Calculated properties

Within r2SCAN, the S_O defect in tetragonal lead titanate (at the 1b Wyckoff position with 1 Ti nearest neighbours, average distance 1.76 Å) is found to have a shortest S–O separation, defect charge +6 of 1.52 Å and a distance of the S atom from the lattice site, charge +6 of 2.06 Å.
S on O's site in HfZrO4 in P-1 (an ordered alloy, on the 2i site with 1 Hf + 2 Zr + 1 O neighbours at a mean 2.20 Å) was studied in r2SCAN, where its shortest S–O separation, defect charge +6 equals 1.51 Å, its distance of the S atom from the lattice site, charge +6 equals 1.38 Å, its shortest S–O separation, defect charge +4 equals 1.65 Å, its distance of the S atom from the lattice site, charge +4 equals 1.93 Å, its shortest S–O separation, defect charge +2 equals 1.72 Å and its distance of the S atom from the lattice site, charge +2 equals 1.37 Å.